At the transition-state theory on ωB97M-V//PBE0-D3(BJ) level, the gas-phase reaction Si(NEtMe)4 + HF → SiF(NEtMe)3 + HNEtMe (remark: not checked against measurements; the barrier from the reactants' complex may be much higher) shows a base-10 logarithm of the per-molecule reaction rate in s⁻¹ at 200 °C and p(co-reactant) = 100 Pa of -2.0, a base-10 logarithm of the per-molecule reaction rate in s⁻¹ at 300 °C and p(co-reactant) = 100 Pa of -1.4 and a base-10 logarithm of the per-molecule reaction rate in s⁻¹ at 400 °C and p(co-reactant) = 100 Pa of -0.9.
At the r2SCAN level, a zinc-on-aluminum substitution adjacent to a carbon-on-aluminum substitution in α-Al2O3 (charge +2, C1 symmetry, local vibrational mode: the highest of 3, mainly a stretch of O-C) (remark: its lab check passed, but had no case like this) shows an ω_harm of 1439 cm^-1, a harmonic frequency with ¹³C substituted for ¹²C at the defect C atom of 1397 cm^-1 and an ω_harm (¹⁶O→¹⁸O, one O at 1.28 Å from defect C) of 1424 cm^-1.
At the one-shot HSE06 on r2SCAN+rVV10 orbitals and geometries level, an antipolar o-ZrO2 (211) film (Pbca, freestanding, 5 cation layers thick) (hkl for a 10.1 × 5.3 × 5.1 Å cell, ε_biax = -1.5%, bare) (remark: not checked against measurements; the k-mesh can miss a band edge) shows an E_vac − E_VBM averaged over both surfaces of 7.92 eV, an electron affinity referenced to the mean vacuum level of the two surfaces of 2.71 eV and a theoretical bandgap energy (counting any surface states) of 5.2 eV.
At the HISS level, threefold-coordinated Si with back bonds to one Ge, one O and one Si near the interface of HfO2/SiO2 on Si-strained Si0.75Ge0.25(001) (0.6 Å into the Si0.75Ge0.25 from interface 1, the upper (001) face of Si0.75Ge0.25 against SiO2, total charge +1, reaction: Si-H → bare Si + H in a nearby bond) (remark: one path at one site in one model; the same calculation in HSE06 missed its lab check) shows an energy of the transition state relative to the neutral passivated site alone and a hole at the valence edge of Si0.75Ge0.25 of 2.79 eV and an energy of the final state relative to the neutral passivated site alone and a hole at the valence edge of Si0.75Ge0.25 of 1.88 eV.
At the HSE06+rVV10 on r2SCAN+rVV10 geometries level, one Cu atom on free-standing monolayer 1T-HfSe2 with one Se vacancy in the upper face (remark: not checked against measurements) shows an out-of-plane diffusion barrier across the sheet from the top side, from the landing site of 1.16 eV and a penetration barrier from below, relative to the landing site of 0.42 eV.
According to HSE06 on r2SCAN+rVV10 geometries, Hf-doped anatase TiO2 (1 Hf replacing Ti per 16 f.u.) (no external stress) (remark: the same calculation in r2SCAN+rVV10 missed its lab check; these methods wrongly put other TiO2 phases below rutile) has a total-energy difference (this phase minus rutile) of -93.7 meV per formula unit.
At the PBEsol on HSE06 geometries level, interstitial Si in 4H-SiC (P63mc) (4H polytype, charge -1, spin 1/2, about C1 symmetry, nucleus: Si with 4 C at 1.79 to 1.89 Å, 2.82 Å from the atom with the most spin) (remark: this charge is never the stable one) shows an integrated spin magnetization in the atom's Voronoi volume of 0.015 electrons.
At the a collision-limit estimate on PBE0-D3(BJ) with Lindemann falloff level, the gas-phase reaction cyclo[CH(SiCl3)CHCHCHCH] → Cp + SiCl3 (remark: not checked against measurements) shows a log10 of the upper limit to the rate constant in s⁻¹ at 300 °C in 100 Pa of N2 of -7.5.
At the ωB97X-D3(BJ) level, gaseous SnH3(NCO)⁻ (doublet, anion of: trihydrido(isocyanato)tin) shows a ZPE correction of 0.822 eV, an ω_min (harmonic) of 61 cm^-1 and a highest harmonic frequency of 2248 cm^-1.
At the ωB97M-V//r2SCAN+rVV10 level, H2S on fluorinated rutile GeO2(110) (5.6 terminal F and 5.6 bridging F per nm²) (molecularly adsorbed at 0.93 per nm²) (remark: not checked against measurements; depends on the slab's thickness) shows an adsorption energy E_ads (negative = exothermic) of -0.24 eV.
At the r2SCAN molecular dynamics level, the recoil ejection of N from the surface of bare AlN(10-10) surface (N recoil perpendicular to and away from the surface, site 0.84 Å below the outermost atom, 4 N–Al surface bonds, cell area 0.93 nm², 0 K) (remark: not checked against measurements; from the kinematics of one elastic head-on hit from behind, so not a sputtering threshold) shows an E_min for He ions to deliver the threshold recoil of 17.6 eV, an E_min for Ne ions to deliver the threshold recoil of 12.6 eV, an E_min for Ar ions to deliver the threshold recoil of 15.8 eV, an E_min for Kr ions to deliver the threshold recoil of 24.8 eV, an E_min for Xe ions to deliver the threshold recoil of 35.0 eV and a knock-on threshold (incident electron energy) of 72.6 keV.
At the HSE06-D3(BJ)//r2SCAN+rVV10 level, the reaction Cl* + H* → HCl(g) (recombinative desorption) at neighbouring atoms of two dimers in one row (Si-Cl and Si-H) on otherwise H-covered Si(001)-2×1, with one Ga atom in the nearest like top site that isn't bonded to the site (no H on Ga, 2.36 nm² cell) (remark: not checked against measurements) shows a reaction energy including product desorption of 3.15 eV.
At the r2SCAN level, an O atom (bonded to 2 In, 1 Ga and 1 Zn; to 1 In, 1 Ga and 1 Zn without the defect; 3.75 Å from the defect) at interstitial H (charge -1; as a hydroxyl; nearest metals Zn at 2.5 Å, Ga at 2.5 Å, In at 2.6 Å, In at 2.7 Å and Zn at 3.0 Å) in low-density a-InGaZnO4 model with ρ = 5.24 g·cm⁻³ (remark: not checked against measurements; a learned potential made the glass; metals trap two of the electrons, and in HSE06 such forms are almost never as stable as charge +1; includes a lasting rearrangement of the glass; without the cell's charged background, about 0.2 eV higher per unit of positive charge; with the core hole its sign may differ) shows an O 1s binding energy shift without final-state effects, relative to the O average in the defect-free film of 0.02 eV and an initial-state ΔBE(O 1s) vs. the same atom without the defect of 0.43 eV.
According to detailed balance with unit sticking on optB88-vdW//rev-vdW-DF2, NHNH adsorbed on Ir(211) (remark: the same calculation in rev-vdW-DF2 missed its lab check on binding energies) has a common logarithm of the desorption rate coefficient k_des in s⁻¹ at 200 °C of -13.4, a common logarithm of the desorption rate coefficient k_des in s⁻¹ at 300 °C of -8.1 and a common logarithm of the desorption rate coefficient k_des in s⁻¹ at 400 °C of -4.4.
According to r2SCAN+rVV10, a two-dimensional α-type In2Se3 monolayer (at -1% biaxial strain, uniform polarization reversal at fixed lattice, starting with the fourfold metal below and sixfold above, s is the path length over all atoms) (remark: not checked against measurements) has an energy relative to the start at s = 0.27 Å of 3.3 meV per 5-atom cell, an energy relative to the start at s = 0.55 Å of 11.3 meV per 5-atom cell, an energy relative to the start at s = 0.76 Å of 18.1 meV per 5-atom cell, an energy relative to the start at s = 1.01 Å of 25.0 meV per 5-atom cell, an energy relative to the start at s = 1.25 Å of 28.0 meV per 5-atom cell and an energy relative to the start at s = 1.58 Å of 23.1 meV per 5-atom cell.
According to binary-encounter-Bethe (BEB) theory on Hartree-Fock orbitals with an ωB97M-V threshold, gaseous BFI2 (name: fluorodiiodoborane) (remark: not checked against measurements) has a total EI cross section (70 eV) of 12.1 Å², a total EI cross section (100 eV) of 11.3 Å², a total EI cross section (200 eV) of 8.54 Å², a total EI cross section (500 eV) of 4.86 Å² and a total EI cross section (1000 eV) of 2.92 Å².